Simulation summary

Au9InSn2 (P-6m2, No. 187) (under biaxial strain of +3% in the (0001) plane) was studied in DFT-r2SCAN, where its density of states N(E) averaged over approximately E_F ± 0.4 eV equals 0.342 states/eV per atom and its half-trace of the in-plane stress tensor (compression negative) equals 0.229 GPa.

Within DFT-r2SCAN, SiTe2 (Pa-3, No. 205) (uniaxial strain ε = +0.8% along [111]) is found to have a lattice parameter a of 6.803 angstrom, a volumetric mass density of 5.976 g/cm³, a nearest-neighbor distance averaged over all atoms of 2.788 angstrom, a minimum first-shell distance around Te of 2.783 angstrom, a longest Te–X distance (X = first-shell neighbor) of 3.382 angstrom and an average transverse strain of -0.223 %. In experiments on unstrained SiTe2 (phase not stated), the density is 4.39 g/cm³.